Calculated properties

At the non-SCC DFTB (tight binding) level, 2H-SiC [P63mc] (started as wurtzite) shows a total energy with respect to the P3m1 structure of 9.37 meV atom⁻¹.